Relaxed structures from a DFT study of these cases:
- W on Zn's site with added H near the interface of amorphous Al2O3 on amorphous InGaZn4O7
- W on Zn's site near the interface of amorphous Al2O3 on amorphous InGaZn4O7

They can include metastable forms and reference structures, such as a clean host or a free molecule. Learned potentials proposed many of the starting structures, and made any amorphous part.

A periodic cell (Al52Ga11HIn11O155WZn43, charge -4, net moment 1 μB), relaxed in r2SCAN:
274
Lattice="11 0 0 0 11 0 0 0 25.5228" pbc="T T T"
Zn 0.52 1.323 0.111
O 5.461 3.957 0.137
Zn 3.488 4.412 0.099
O 8.533 7.696 0.147
Al 10.637 4.588 0.327
Zn 5.009 8.613 0.353
Ga 6.604 0.439 0.494
Zn 2.091 7.027 0.524
O 6.967 9.674 0.547
Zn 10.438 7.926 0.643
In 7.407 5.689 0.677
O 3.14 8.889 0.786
O 5.837 7.161 1.346
Zn 8.591 2.198 1.446
O 2.846 5.576 1.474
O 3.869 1.826 1.621
O 10.395 1.439 1.674
O 7.643 3.834 1.954
O 6.817 1.289 2.084
O 10.796 4.432 2.09
In 7.666 8.328 2.093
O 0.817 7.582 2.188
In 5.608 3.112 2.296
Zn 4.36 6.455 2.402
O 8.303 6.396 2.485
Zn 1.222 5.654 2.732
Zn 2.35 8.892 2.689
Zn 10.7 10.812 2.723
O 9.524 9.248 2.773
O 1.646 10.676 2.843
Ga 3.001 0.937 3.041
Zn 0.277 2.684 3.089
O 4.733 4.775 3.309
In 8.886 4.64 3.519
O 6.914 9.543 3.566
O 2.106 2.44 3.749
O 3.694 7.836 3.658
O 4.384 10.886 3.673
Zn 6.325 0.513 3.785
Zn 10.505 7.765 3.816
O 9.825 2.928 4.314
O 5.438 2.355 4.384
Zn 5.191 8.939 4.359
Ga 8.629 9.927 4.493
O 1.765 5.444 4.599
O 10.277 0.005 4.702
Zn 5.714 5.709 4.711
O 9.897 6.098 4.738
In 3.248 3.898 4.793
O 7.476 4.882 5.138
O 0.903 8.397 5.07
Zn 2.497 7.238 5.184
O 7.67 0.327 5.303
Zn 1.024 10.343 5.328
O 6.373 7.361 5.366
O 9.052 8.427 5.429
Zn 4.412 0.719 5.505
Zn 9.366 1.541 5.668
Ga 8.189 6.727 5.654
O 2.544 0.455 5.893
In 6.414 3.22 6.123
O 4.699 4.671 6.072
In 0.112 4.853 6.064
O 5.033 9.768 6.143
Zn 1.463 1.789 6.662
O 2.108 3.604 6.754
O 3.383 7.717 6.841
Zn 6.622 10.796 6.886
O 5.432 1.459 7.016
O 8.166 2.397 7.044
Zn 5.422 8.023 7.035
In 10.709 8.318 6.99
Zn 3.124 9.74 7.13
O 10.748 1.566 7.416
O 1.13 9.838 7.443
O 0.664 6.456 7.532
O 8.549 6.631 7.455
Zn 9.771 3.332 7.736
Zn 4.73 5.136 7.945
O 6.252 3.949 8.23
Zn 2.417 6.922 8.278
Zn 7.364 5.536 8.442
O 6.922 9.746 8.445
Zn 4.252 1.318 8.524
O 5.723 6.769 8.461
Zn 0.114 0.064 8.582
Ga 2.062 3.864 8.602
Zn 7.156 2.255 8.713
In 8.63 8.568 8.794
O 4.017 10.395 8.759
Zn 10.441 5.733 8.932
O 3.213 5.229 9.133
O 2.762 2.284 9.208
O 8.886 4.541 9.224
O 0.621 4.192 9.66
O 9.633 10.325 9.757
O 5.765 1.431 9.874
O 2.366 7.806 9.976
Zn 5.837 10.301 9.997
O 8.592 2.056 10.174
Zn 5.811 7.469 10.246
O 1.254 0.083 10.263
In 2.961 9.733 10.395
O 10.55 6.878 10.527
O 7.751 7.561 10.454
Ga 8.564 0.372 10.843
Ga 8.471 3.771 10.843
In 2.138 1.821 11.142
Zn 3.555 5.279 11.088
O 4.835 8.953 11.126
Ga 1.164 7.281 11.218
Zn 10.925 10.062 11.237
Ga 5.514 2.48 11.311
O 6.712 3.872 11.403
O 7.091 10.601 11.521
O 3.574 0.343 11.606
Zn 0.312 4.523 11.556
O 3.892 3.367 11.739
O 5.058 6.336 11.685
Zn 9 6.911 11.728
O 9.402 4.9 11.992
O 0.501 2.633 12.205
O 1.83 5.787 12.176
O 0.903 8.789 12.204
O 9.665 0.071 12.368
Zn 6.211 5.205 12.726
Zn 4.806 7.956 12.83
Zn 7.66 9.566 12.98
O 5.497 1.634 13.134
Ga 10.104 1.682 13.099
Al 4.027 0.536 13.239
O 8.477 2.532 13.235
O 8.89 8.078 13.505
H 4.748 4.982 13.61
O 2.905 1.81 13.68
Zn 10.827 8.493 13.806
W 4.315 3.301 13.861
Zn 8.95 4.457 13.865
O 3.165 7.609 13.881
Al 2.146 6.143 14.029
O 7.478 5.698 14.148
O 6.317 8.473 14.123
Zn 1.282 2.816 14.226
Ga 7.119 1.907 14.325
O 2.649 4.411 14.318
O 4.181 10.156 14.309
O 0.542 6.821 14.486
O 0.017 1.304 14.596
O 10.632 4.029 14.566
O 7.136 10.91 14.634
O 6.165 3.499 14.734
O 1.182 9.713 14.789
Al 7.693 7.381 14.889
Al 2.82 9.042 14.873
Al 5.734 9.865 15.273
Al 0.262 10.963 15.63
O 4.028 2.758 15.839
Al 6.314 5.035 15.787
O 7.976 1.801 16.015
O 9.623 10.212 15.992
Al 8.067 0.061 16.202
Al 3.027 4.248 16.216
O 4.573 5.277 16.181
O 2.214 6.036 16.175
Al 0.576 6.706 16.24
O 6.607 6.744 16.193
Al 10.827 3.906 16.264
O 9.021 7.461 16.285
O 1.475 3.231 16.362
O 3.272 8.759 16.517
O 5.31 0.229 16.613
O 6.593 9.161 16.696
O 7.761 4.454 16.785
O 10.527 5.509 16.953
O 0.82 0.5 17.139
Al 4.753 1.827 17.109
O 0.486 8.262 17.125
Al 9.796 8.823 17.091
O 9.95 2.933 17.35
Al 8.078 2.776 17.508
Al 8.801 5.739 17.524
Al 3.597 6.216 17.499
Al 1.553 1.962 17.628
Al 6.403 7.578 17.765
Al 2.118 8.748 17.822
O 7.729 0.031 17.939
O 3.244 1.537 18.031
O 6.114 2.619 18.041
Al 6.07 10.361 18.044
O 3.136 4.535 18.052
O 5.058 6.575 18.462
O 7.744 6.712 18.609
O 2.531 7.221 18.583
O 9.544 9.458 18.725
O 2.312 10.071 18.94
O 5.82 8.887 19.01
O 8.749 2.003 19.139
O 1.087 2.9 19.055
O 9.168 4.679 19.095
Al 10.185 3.165 19.168
Al 8.958 0.214 19.296
O 5.158 0.299 19.385
Al 3.374 0.419 19.383
Al 2.501 4.112 19.635
Al 5.748 3.109 19.692
O 1.117 5.345 20.027
O 6.452 4.7 20.063
Al 8.148 5.681 20.137
Al 5.201 5.935 20.085
Al 10.047 8.54 20.118
O 3.961 3.021 20.177
O 0.771 8.441 20.189
O 10.695 0.316 20.302
Al 2.035 6.984 20.302
O 9.372 7.02 20.473
Al 1.212 10.177 20.494
O 3.576 5.548 20.625
Al 5.002 8.643 20.556
O 7.802 10.803 20.606
O 2.462 0.433 20.903
Al 6.175 0.366 20.958
O 10.459 3.128 20.997
O 3.305 8.308 20.98
O 6.011 2.114 21.15
O 5.865 7.185 21.16
Al 0.496 4.496 21.426
O 5.29 9.983 21.629
Al 10.729 1.513 21.688
O 9.556 9.215 21.679
Al 4.377 2.582 21.879
O 2.101 3.842 21.972
O 8.335 5.586 22.001
O 1.813 6.643 22.124
Al 9.036 7.31 22.198
Al 8.438 10.487 22.271
O 0.935 10.096 22.447
Al 3.25 5.327 22.496
O 9.231 1.153 22.552
Al 2.326 0.343 22.72
O 4.005 1.128 22.796
O 4.686 4.077 22.787
Al 2.967 8.037 22.758
O 6.82 0.328 22.941
O 1.055 1.686 22.908
O 10.723 4.898 22.967
O 7.628 7.979 22.971
O 4.213 6.797 23.12
Al 5.973 7.227 23.06
Al 8.89 4.626 23.344
O 10.435 7.511 23.274
O 7.502 3.395 23.368
Al 10.609 9.303 23.45
O 3.279 9.78 23.448
Al 5.049 10.502 23.38
Al 7.862 1.684 23.542
Al 1.628 3.31 23.744
Al 0.806 6.38 23.699
O 8.954 9.951 23.933
Al 5.989 4.236 23.985
O 2.241 5.095 24.063
O 6.547 5.878 24.131
O 5.728 8.84 24.062
O 1.946 7.831 24.243
Al 7.702 8.85 24.576
O 3.035 2.776 24.691
Al 2.095 9.537 24.984
O 2.146 0.355 25.132
O 5.015 0.363 25.053
O 0.385 3.192 25.059
O 9.027 4.728 25.106
O 0.284 9.492 25.148
O 7.939 1.449 25.244
O 0.288 6.175 25.443
Al 3.596 1.351 25.475

A periodic cell (Al52Ga11HIn11O155WZn43, charge -3), relaxed in r2SCAN:
274
Lattice="11 0 0 0 11 0 0 0 25.5228" pbc="T T T"
Al 3.61 1.333 0.026
Zn 3.535 4.398 0.09
Zn 0.553 1.338 0.231
O 5.497 3.917 0.153
O 8.543 7.71 0.152
Al 10.647 4.571 0.342
Zn 5.034 8.608 0.366
Ga 6.619 0.449 0.505
Zn 2.157 7.002 0.456
Zn 10.463 7.91 0.583
O 6.977 9.682 0.56
In 7.458 5.737 0.681
O 3.156 8.856 0.783
Zn 8.606 2.22 1.428
O 5.891 7.179 1.379
O 2.907 5.592 1.454
O 3.945 1.817 1.679
O 10.413 1.514 1.809
O 7.708 3.862 2.009
O 6.85 1.309 2.095
O 10.802 4.438 2.121
In 7.704 8.378 2.12
O 0.814 7.606 2.161
In 5.66 3.129 2.297
Zn 4.396 6.484 2.411
O 8.4 6.453 2.489
Zn 1.262 5.69 2.636
Zn 2.35 8.889 2.657
O 9.538 9.331 2.842
Zn 10.741 10.856 2.798
O 1.682 10.669 2.985
Ga 3.053 0.933 3.083
Zn 0.312 2.732 3.187
O 4.788 4.794 3.289
In 8.937 4.702 3.543
O 3.744 7.891 3.639
O 6.945 9.588 3.601
O 2.16 2.448 3.739
Zn 6.366 0.566 3.821
Zn 10.51 7.802 3.778
O 4.436 10.921 3.76
O 5.476 2.405 4.426
Zn 5.217 9.005 4.388
O 1.894 5.499 4.475
Ga 8.651 10.001 4.542
O 10.192 3.284 4.726
In 3.322 3.877 4.728
Zn 5.725 5.71 4.729
O 10.302 0.119 4.776
O 9.918 6.16 4.8
O 0.896 8.431 5.042
O 7.513 4.916 5.137
Zn 2.527 7.317 5.124
O 7.697 0.402 5.348
Zn 1.082 10.395 5.324
O 6.366 7.369 5.375
O 9.03 8.477 5.472
Zn 4.472 0.755 5.588
Ga 8.175 6.768 5.709
In 0.295 4.894 5.794
Zn 9.467 1.605 5.853
O 2.606 0.486 5.986
O 4.659 4.682 6.067
In 6.491 3.266 6.158
O 5.091 9.794 6.218
O 1.838 3.679 6.679
O 3.319 7.765 6.823
In 10.701 8.306 6.939
Zn 1.603 1.727 6.972
Zn 5.351 8.009 7.004
Zn 6.686 10.835 6.956
O 5.486 1.51 7.102
O 8.221 2.436 7.15
Zn 3.148 9.781 7.214
O 0.577 6.317 7.42
O 1.13 9.828 7.411
O 10.788 1.567 7.548
O 8.56 6.65 7.502
Zn 4.699 5.164 7.946
O 6.262 4.066 8.17
Zn 2.33 6.933 8.223
Zn 9.743 2.92 8.443
Ga 1.975 3.919 8.545
O 5.622 6.829 8.457
Zn 4.263 1.352 8.598
Zn 7.32 5.679 8.645
O 7.028 9.96 8.601
Zn 0.138 10.954 8.624
Zn 6.983 2.343 8.751
In 8.624 8.59 8.838
Zn 10.296 5.843 8.885
O 4 10.433 8.868
O 2.587 2.224 8.963
O 3.125 5.244 9.075
O 8.874 4.546 9.173
O 0.437 4.116 9.485
O 9.652 10.298 9.794
O 2.304 7.801 9.922
O 5.645 1.643 10.013
O 8.642 2.107 10.104
Zn 5.773 10.409 10.085
O 1.275 0.07 10.271
O 7.689 7.332 10.299
Zn 5.731 7.496 10.263
O 10.433 7.038 10.432
In 2.946 9.688 10.518
Ga 8.536 0.401 10.781
Ga 8.449 3.84 10.834
In 2.186 1.8 11.082
O 6.689 4.164 11.105
Zn 3.44 5.353 11.072
Ga 1.058 7.318 11.161
O 4.842 8.972 11.176
Zn 10.929 10.137 11.322
Ga 5.434 2.787 11.445
Zn 0.363 4.445 11.44
O 7.063 10.713 11.536
O 3.529 3.43 11.602
O 4.952 6.359 11.679
O 3.539 0.298 11.754
Zn 8.907 6.913 11.76
O 9.519 4.881 11.89
O 0.493 2.598 12.134
O 1.704 5.805 12.095
O 0.999 8.842 12.167
O 9.617 0.149 12.33
Zn 6.228 5.264 12.664
Zn 4.808 7.938 12.881
Zn 7.72 9.715 13.004
Ga 10.072 1.745 13.083
O 8.418 2.582 13.189
H 4.65 4.846 13.305
O 8.966 8.244 13.322
Al 3.981 0.451 13.411
O 2.913 1.828 13.724
O 7.72 5.942 13.677
W 4.351 3.215 13.756
Zn 9.013 4.548 13.767
Zn 10.855 8.543 13.762
O 5.407 1.385 13.884
O 3.127 7.506 13.859
Al 2.056 6.089 13.976
Zn 1.277 2.836 14.135
O 6.346 8.456 14.076
O 2.679 4.383 14.217
Ga 7.093 2 14.349
O 0.439 6.793 14.363
O 4.139 10.001 14.405
O 0.063 1.271 14.509
O 10.601 3.956 14.535
O 6.214 3.73 14.595
Al 7.778 7.41 14.747
O 7.273 10.77 14.695
O 1.24 9.648 14.84
Al 2.832 8.867 14.934
Al 5.786 9.83 15.252
Al 0.355 10.979 15.594
O 4.156 2.848 15.813
Al 6.182 4.97 15.927
O 7.937 1.825 15.997
O 9.113 7.688 15.998
O 9.735 10.334 16.046
Al 3.007 4.285 16.141
O 4.478 5.419 16.059
O 2.024 5.963 16.089
O 6.811 6.597 16.089
Al 0.379 6.705 16.118
Al 8.17 0.109 16.168
Al 10.813 3.869 16.236
O 1.481 3.224 16.304
O 5.305 0.164 16.608
O 3.236 8.379 16.571
O 6.401 8.998 16.705
O 10.346 5.486 16.849
O 7.599 4.323 16.906
Al 9.813 8.875 17.042
O 0.922 0.517 17.092
Al 4.775 1.777 17.052
O 0.449 8.196 17.127
O 9.908 2.935 17.343
Al 3.516 6.358 17.366
Al 1.609 1.983 17.582
Al 8.021 2.676 17.559
Al 8.726 5.498 17.614
Al 6.424 7.489 17.699
Al 2.043 8.631 17.855
O 7.722 10.938 17.871
O 3.281 1.533 17.997
O 3.139 4.583 17.961
Al 6.053 10.254 18.017
O 6.102 2.521 18.067
O 5.049 6.53 18.362
O 7.769 6.643 18.563
O 2.485 7.141 18.632
O 9.538 9.417 18.713
O 2.295 10.014 18.878
O 1.098 2.905 18.997
O 8.758 1.914 19.119
O 5.888 8.811 19.06
Al 10.197 3.084 19.168
O 9.149 4.59 19.166
Al 8.938 0.132 19.277
Al 3.366 0.357 19.308
O 5.135 0.204 19.368
Al 2.508 4.141 19.529
Al 5.708 3.095 19.681
O 6.428 4.688 20.035
Al 5.174 5.934 20.018
O 3.934 3.053 20.143
O 1.12 5.285 20.059
Al 10.033 8.49 20.102
Al 8.122 5.644 20.174
O 0.759 8.394 20.172
O 10.692 0.263 20.28
Al 2.037 6.933 20.334
Al 1.201 10.132 20.447
O 9.327 6.99 20.476
O 3.567 5.55 20.619
Al 5.02 8.625 20.574
O 7.776 10.773 20.595
O 2.453 0.403 20.829
Al 6.141 0.341 20.927
O 10.506 3.037 20.988
O 3.303 8.307 20.991
O 5.958 2.086 21.124
O 5.851 7.135 21.159
Al 0.541 4.392 21.442
Al 10.749 1.428 21.697
O 9.546 9.181 21.668
O 5.288 9.964 21.656
Al 4.32 2.596 21.857
O 2.147 3.781 22.036
O 8.331 5.554 22.029
O 1.822 6.614 22.142
Al 9.023 7.288 22.204
Al 8.418 10.457 22.256
O 0.939 10.068 22.396
O 9.236 1.111 22.542
Al 3.267 5.311 22.509
Al 2.346 0.311 22.628
O 3.985 1.123 22.766
O 4.702 4.065 22.8
Al 2.964 8.038 22.762
O 1.077 1.624 22.931
O 6.821 0.319 22.955
O 10.744 4.84 22.965
O 7.615 7.957 22.976
O 4.206 6.798 23.139
Al 5.966 7.203 23.065
O 10.432 7.479 23.273
O 7.526 3.366 23.379
Al 8.918 4.588 23.35
Al 10.61 9.285 23.418
Al 5.054 10.517 23.39
Al 7.883 1.652 23.546
O 3.254 9.812 23.475
Al 0.809 6.35 23.691
Al 1.651 3.264 23.781
O 8.95 9.928 23.916
Al 6.015 4.211 23.994
O 2.26 5.078 24.091
O 5.727 8.838 24.076
O 6.538 5.866 24.161
O 1.935 7.838 24.234
Al 7.693 8.849 24.572
O 3.045 2.741 24.743
Al 2.092 9.552 25.007
O 5.029 0.377 25.063
O 0.394 3.165 25.092
O 9.041 4.716 25.116
O 0.281 9.496 25.117
O 7.979 1.433 25.256
O 2.155 0.329 25.375
O 0.308 6.15 25.447

A periodic cell (Al52Ga11HIn11O155WZn43, charge +4, net moment 1 μB), relaxed in r2SCAN:
274
Lattice="11 0 0 0 11 0 0 0 25.5228" pbc="T T T"
O 2.176 0.315 0.063
Al 3.608 1.354 0.087
Zn 3.565 4.386 0.05
Zn 0.535 1.304 0.211
O 5.525 3.905 0.177
O 8.549 7.732 0.203
Al 10.679 4.561 0.37
Zn 2.251 6.956 0.401
Zn 10.512 7.89 0.395
Zn 5.092 8.643 0.415
Ga 6.641 0.494 0.528
O 6.996 9.724 0.622
In 7.538 5.798 0.651
O 3.216 8.83 0.823
Zn 8.62 2.321 1.413
O 2.988 5.572 1.463
O 6.029 7.178 1.456
O 3.913 1.905 1.751
O 10.409 1.549 1.856
O 6.858 1.376 2.142
O 7.75 3.99 2.08
O 0.887 7.582 2.056
In 7.745 8.434 2.147
In 5.692 3.179 2.247
O 10.838 4.457 2.172
Zn 4.466 6.493 2.361
Zn 1.349 5.686 2.584
Zn 2.347 8.862 2.643
O 8.761 6.628 2.652
Zn 10.689 10.889 2.811
O 9.522 9.36 3.012
Ga 3.031 0.923 3.067
O 1.655 10.652 3.075
Zn 0.337 2.759 3.164
O 4.901 4.842 3.313
Zn 10.464 7.637 3.431
In 8.968 4.794 3.633
O 3.801 7.858 3.631
O 6.945 9.536 3.705
Zn 6.336 0.539 3.807
O 4.414 10.939 3.79
O 2.122 2.364 3.926
Zn 5.186 9.011 4.402
O 5.343 2.439 4.484
O 1.948 5.411 4.459
In 3.459 3.83 4.614
O 10.222 3.35 4.743
O 0.967 8.319 4.738
Ga 8.651 9.975 4.658
O 10.294 0.143 4.832
Zn 5.748 5.791 4.781
O 9.958 6.299 5.12
Zn 2.631 7.232 5.07
Zn 1.088 10.27 5.136
O 7.555 5.004 5.245
O 7.633 0.402 5.378
Zn 4.36 0.685 5.632
O 6.377 7.381 5.591
Zn 9.369 1.584 5.825
In 0.396 4.813 5.781
Ga 8.15 6.833 5.895
O 8.912 8.655 5.943
O 2.5 0.304 6.118
In 6.418 3.294 6.141
O 4.64 4.711 6.068
O 4.945 9.762 6.218
Zn 1.352 1.709 6.524
In 10.828 7.923 6.474
O 1.833 3.563 6.745
O 3.263 7.659 6.851
Zn 6.558 10.755 6.889
O 8.171 2.506 7.058
Zn 5.286 8.057 7.136
O 5.394 1.46 7.175
O 0.881 9.47 7.298
Zn 2.965 9.645 7.269
O 10.723 1.519 7.516
O 0.603 6.186 7.465
O 8.671 6.795 7.746
Zn 4.638 5.095 7.944
O 6.209 4.022 8.228
Zn 2.357 6.767 8.263
Zn 9.643 2.895 8.39
Zn 0.02 10.793 8.364
O 6.705 9.658 8.482
Zn 4.083 1.165 8.603
Zn 6.873 2.23 8.62
Ga 1.94 3.671 8.6
O 5.571 6.745 8.554
Zn 7.274 5.604 8.733
Zn 10.291 5.746 8.909
In 8.32 8.492 8.929
O 3.918 10.25 8.917
O 3.111 5.006 9.143
O 8.816 4.532 9.241
O 2.588 2.124 9.302
O 0.359 3.967 9.46
O 9.475 10.11 9.531
O 8.472 2.074 9.919
O 5.601 1.436 9.975
O 2.615 7.489 10.022
O 1.153 10.609 9.958
Zn 5.797 10.399 10.089
Zn 5.619 7.602 10.218
O 10.533 7.078 10.331
O 7.54 7.201 10.447
In 2.894 9.54 10.594
Ga 8.706 0.435 10.695
Ga 8.47 3.708 10.887
In 1.545 1.352 10.955
Zn 3.442 5.241 11.05
Ga 1.173 7.209 11.116
Zn 10.729 9.751 11.143
Ga 5.551 2.564 11.346
O 4.879 8.966 11.292
O 6.714 3.987 11.354
Zn 0.423 4.396 11.363
O 7.254 10.669 11.456
O 10.274 0.693 11.651
Zn 9.032 7.012 11.685
O 3.179 0.293 11.861
O 9.583 4.821 11.854
O 4.087 3.511 12.024
O 1.25 8.802 12.009
O 1.754 5.711 12.122
O 4.893 6.171 12.23
O 0.855 2.752 12.298
O 9.453 8.805 12.537
Zn 6.69 5.353 12.713
O 8.391 2.314 12.854
Zn 7.713 9.543 12.914
H 4.401 5.959 13.042
Zn 4.775 8.121 13.022
Ga 10.193 1.989 13.056
O 5.517 1.637 13.198
Al 3.99 0.447 13.354
O 8.076 6.327 13.596
Zn 0.058 8.677 13.614
Zn 9.692 5.255 13.771
O 3.063 7.506 13.89
W 4.351 3.307 13.953
Al 1.923 6.113 14
Ga 7.251 1.65 14.072
O 0.15 6.737 14.106
O 6.449 8.468 14.098
O 3.222 1.768 14.223
O 0.134 1.073 14.298
Zn 1.416 2.585 14.271
O 5.907 4.298 14.283
O 2.848 4.456 14.257
O 4.229 9.977 14.349
O 10.486 3.658 14.401
O 7.243 10.798 14.582
O 1.262 9.596 14.853
Al 7.632 7.381 14.99
Al 2.853 8.854 15.013
Al 5.816 9.845 15.308
Al 0.322 10.937 15.563
O 7.801 1.866 15.842
O 1.646 5.939 15.835
O 9.168 7.773 15.832
O 4.552 3.189 16.024
Al 0.033 6.79 15.963
O 9.678 10.365 16.007
Al 10.72 3.801 16.132
Al 5.891 4.917 16.112
O 4.268 5.692 16.08
Al 8.134 0.16 16.152
O 1.478 3.243 16.215
Al 2.829 4.537 16.216
O 6.7 6.518 16.16
O 5.346 0.186 16.556
O 10.072 5.425 16.55
O 3.207 8.367 16.644
O 6.566 9.012 16.693
O 7.392 4.247 16.935
O 0.897 0.583 16.995
Al 4.842 1.809 17.139
O 0.356 8.185 17.079
Al 9.745 8.929 17.056
O 9.822 2.908 17.273
Al 3.6 6.507 17.548
Al 1.608 2.005 17.558
Al 7.948 2.6 17.556
Al 8.61 5.357 17.604
O 7.717 0.067 17.849
Al 6.457 7.513 17.811
O 3.284 1.552 17.927
Al 1.919 8.638 17.907
O 3.01 4.749 17.961
Al 6.085 10.303 18.061
O 6.144 2.442 18.182
O 5.125 6.489 18.454
O 7.844 6.655 18.512
O 2.467 7.199 18.688
O 9.461 9.446 18.709
O 2.225 10.079 18.828
O 1.079 2.96 18.92
O 5.866 8.823 19.033
O 8.758 1.948 19.133
O 9.179 4.594 19.133
Al 10.197 3.08 19.159
Al 8.944 0.182 19.329
Al 3.339 0.38 19.285
O 5.11 0.206 19.352
Al 2.509 4.202 19.557
Al 5.755 3.118 19.762
O 3.949 3.11 20.104
O 6.494 4.71 20.081
O 1.123 5.305 20.103
Al 5.218 5.931 20.143
O 0.73 8.43 20.104
Al 9.997 8.523 20.108
Al 8.193 5.636 20.207
O 10.665 0.28 20.272
Al 2.011 6.969 20.387
Al 1.181 10.165 20.44
O 9.31 7.021 20.497
O 3.577 5.582 20.649
Al 5.003 8.657 20.601
O 7.742 10.792 20.601
O 2.437 0.451 20.803
Al 6.114 0.374 20.966
O 10.54 3.033 20.974
O 3.279 8.35 21.009
O 5.913 2.103 21.183
O 5.863 7.191 21.199
Al 0.568 4.371 21.467
Al 10.742 1.433 21.715
O 9.543 9.204 21.687
O 5.269 9.993 21.681
Al 4.237 2.645 21.872
O 2.198 3.756 22.049
O 8.387 5.552 22.061
O 1.823 6.643 22.174
Al 9.028 7.299 22.238
Al 8.397 10.472 22.276
O 0.954 10.073 22.357
O 9.226 1.122 22.548
Al 3.288 5.344 22.543
Al 2.352 0.322 22.604
O 3.967 1.144 22.776
O 4.713 4.101 22.819
Al 2.961 8.083 22.793
O 6.815 0.334 22.997
O 1.068 1.613 22.97
O 10.79 4.805 23.005
O 7.628 7.961 23.025
Al 5.97 7.241 23.112
O 4.209 6.843 23.169
O 10.437 7.499 23.32
O 7.55 3.382 23.41
Al 8.959 4.569 23.373
Al 10.618 9.325 23.397
Al 5.048 10.568 23.425
O 3.242 9.857 23.529
Al 7.889 1.666 23.569
Al 0.818 6.35 23.697
Al 1.646 3.256 23.804
O 8.956 9.951 23.94
Al 6.039 4.222 24.001
O 2.281 5.082 24.108
O 5.749 8.879 24.127
O 6.532 5.887 24.212
O 1.934 7.863 24.27
Al 7.696 8.887 24.593
O 3.04 2.728 24.762
O 5.037 0.42 25.124
O 0.404 3.144 25.143
O 0.297 9.558 25.106
Al 2.123 9.572 25.064
O 9.065 4.709 25.159
O 8.003 1.475 25.296
O 0.338 6.123 25.454
